compound & symmetry & system & theory & remark & result \\
\hline
Hf$_2$CoP & No. 11 & r2SCAN-optimized geometry with lattice parameters b < a < c & hybrid DFT (HSE06) & - & resistivity scaling figure of merit ρλ (constant-λ approximation, from orientation-averaged σ) 15.9 ×10⁻¹⁶ Ω m² \\
decomposition of adsorbed CHCCCHO to adsorbed CCCHO and adsorbed CH on the Mo(110) surface & - & - & harmonic transition-state theory on rev-vdW-DF2 & this method missed its lab check on barriers & 200 °C forward rate constant, log10(k/s⁻¹) 5.7; 300 °C forward rate constant, log10(k/s⁻¹) 7.0; 400 °C forward rate constant, log10(k/s⁻¹) 7.9; log10 of the reverse rate constant in s⁻¹ at 300 °C, per site at unit coverages 2.6 \\